First-principles data

Within r2SCAN+rVV10, Nb2PdSe6 in C2/m is found to have a calculated Eg of 0.00 eV.
Within VASP (PBEsol with hybrid band edges), GaAs:Zn ([Zn] = 10^19.15 cm⁻³, growth temperature 700 °C, anion share 0.8) is found to have a log₁₀(p/cm⁻³) of 19.15, an acceptor transition level relative to the VBM of 0.0223 eV and a μ − μ_sat of -0.321 eV.
α-CdO4S was studied in r2SCAN+rVV10, where its E_f equals -1.58 eV/atom. In experiments on it, the formation enthalpy is -933.4 kJ/mol (single crystal, 298 K).
BeCaF4 in I41/amd (ion: Ca, by: vacancy, directions: 1) was studied in r2SCAN+rVV10 (on a learned potential's structures, which DFT didn't relax again where its forces were small, with any size correction from that potential's own relaxations), where its Ca vacancy migration barrier equals 1.24 eV.
Within DFT-r2SCAN, AlLiS2 in P1 is found to have a crystallographic density Dx of 2.06 g/cc, a decomposition energy (negative if stable) of 30 meV atom⁻¹ and a cohesive energy per atom of 4.21 eV/atom.
AgHg in P-3m1 was studied in DFT-r2SCAN, where its crystallographic density Dx equals 12.32 g/cc, its decomposition energy (negative if stable) equals 62 meV atom⁻¹, its cohesive energy per atom equals 1.60 eV/atom and its density of states at the Fermi energy equals 0.23 per eV per atom.
LaNi2 in P6/mmm was studied in DFT-r2SCAN, where its magnetization M equals 0.00 μB per atom.
Within DFT-r2SCAN, BaO6Ta2 in P4/mmm is found to have a crystallographic density Dx of 7.77 g/cc, a decomposition energy (negative if stable) of 56 meV atom⁻¹ and a cohesive energy per atom of 7.08 eV/atom. In the lab, BaO6Ta2 (hexagonal, P6/mmm) shows a density of 7.65 g/cm³ (experimental density).